Computed values

Compound, Symmetry, Case, Functional, Remark, Result
isolated Pd atom on a suspended pristine 1T-PtS2 monolayer, -, -, RPBE on r²SCAN+rVV10 geometries, the same calculation in r2SCAN+rVV10 missed its lab check, "binding energy (at its deepest site, against the free atom, positive if bound) 1.70 eV; energy relative to the free atom (at the transition state for passing through) 2.01 eV"
indium gallium zinc oxide (ZnInGaO4), #160, Bi dopant on an In site (BiIn), DD-RSH-CAM, -, "distance from the Bi atom to its nearest neighbour, O (charge +2) 2.09 Å; displacement of the Bi atom from the lattice site (charge +2) 0.02 Å; distance from the Bi atom to its nearest neighbour, O (charge 0) 2.32 Å; displacement of the Bi atom from the lattice site (charge 0) 0.01 Å"
Co(CH2CHCH2)(CO)3 on the Al/Co-terminated (110) surface of CoAl, -, -, rev-vdW-DF2, -, shortest bond from adsorbate C to surface Co 2.03 Å; shortest bond from adsorbate C to surface Al 2.27 Å; shortest bond from adsorbate H to surface Co 1.78 Å; longest Co-C bond length within the adsorbate 2.14 Å; longest C-C bond length within the adsorbate 1.47 Å; Co-H bond length within the adsorbate 1.83 Å
amorphous SiO2 surface at a coverage of 4.1 OH per nm², -, "C atom (in C6H16N, which has no bond to the surface; bonded to 2 H, N and C; one of 3 alike) of reacted NEt3 (turned into C6H16N (with H from the slab, with no bond to the surface)), surface coverage 0.69 nm⁻²", HSE06 ΔSCF on r²SCAN+rVV10 geometries, "not checked against measurements; one small patch, and a learned potential made the glass; the surface is metastable, as it has a lower form; other products may be lower", "core-level C 1s binding-energy shift (relative to C bonded to 2 H, N and C in gaseous NEt3) 0.78 eV"
O2 interstitial in amorphous In2O3, -, "site bordering a void, molecular O2 with S = 1 for q = 0, O–In bond length 2.50 Å, other O without metal bonds", HISS, "a learned potential made the glass; not checked against measurements, and a related check on crystals missed; one site in one model; includes a lasting rearrangement of the glass", effective correlation energy U 0.84 eV
ZrCl4 adsorbed on amorphous Si3N4 with 4.3 NH2 and 4.3 NH per nm², -, "coverage 0.86 per nm², intact", r²SCAN+rVV10, "one small patch, and a learned potential made the glass; the surface is metastable, as it has a lower form", deformation energy of the surface 0.80 eV; deformation energy of the adsorbate 2.13 eV; interaction energy of the deformed adsorbate and surface -5.01 eV; nonlocal dispersion term of the adsorption energy -0.54 eV; zero-point energy change on adsorption 0.02 eV; highest harmonic wavenumber of the adsorbate 382 cm-1
Si-terminated IrSi(011) with an adsorbed I atom (axes b < a < c), -, -, RPBE//rev-vdW-DF2, the same calculation in rev-vdW-DF2 missed its lab check on binding energies, harmonic free energy of adsorption at 10 Pa (200 °C) -1.15 eV; harmonic free energy of adsorption at 10 Pa (300 °C) -0.95 eV; harmonic free energy of adsorption at 10 Pa (400 °C) -0.74 eV
AlN, P63mc, "ordered alloy with Si on 1 of 8 N sites, wurtzite structure, neutral Al8N7Si cell of symmetry P3m1, in shear on (10-10) along [-12-10], other stresses relaxed", GGA-PBEsol, not checked against measurements; earlier instabilities weren't tested, ideal shear strength (first peak of the true stress) 11.0 GPa; engineering shear strain at the peak stress 26.5 %; change in the ideal shear strength from the pure host's -34.5 %